DFT results

[r2SCAN on r2SCAN+rVV10 geometries] bare Cu(111), surface Cu atom (bonded to 9 Cu, and to C of the adsorbate; 0.1 Å above the adsorbate-free surface's top heavy atom; one of 3 alike) beside the adsorbed product of the step Mo(CO)6 → Mo(CO)5* + CO*, coverage 1.14 per nm² (remark: the product may have lower forms): Q_Bader of Cu (ground state) = 0.10 e, QTAIM charge of Cu in the presence of the core hole, including the hole's charge = 0.57 e, full span of initial-state Cu 2p3/2 XPS shifts within the set of like atoms (highest − lowest) = 0.06 eV
[r2SCAN+rVV10] one Cu atom on free-standing monolayer 1T-SnS2 with one S vacancy in the upper face, where it lands from below: Q_B(Cu) = 0.47 e, site-projected moment of Cu (Hirshfeld scheme) = 0.04 μB, net spin magnetization = 1 μB, r_min(Cu–S) = 2.18 Å, r_min(Cu–Sn) = 2.64 Å
[r2SCAN+rVV10] one Cu atom on free-standing monolayer 1T-TiS2 with two S vacancies, one in each face and as close as they can be, where it lands: Q_B(Cu) = -0.15 e, site-projected moment of Cu (Hirshfeld scheme) = 0.00 μB, net spin magnetization = 3 μB, r_min(Cu–S) = 2.20 Å, r_min(Cu–Ti) = 2.51 Å
[r²SCAN] Cu atom inserted into amorphous LaAlO₃, charge q = +1, average of all cells (remark: a learned potential made the glass): Q_Bader(Cu) at the initial minimum of the migration path = 0.57 e, M_tot at the migration IS = 0 μB, NN distance of Cu (initial state, IS, of the migration path) = 1.83 Å, strain energy of the amorphous host at the initial state of the hop = 0.79 eV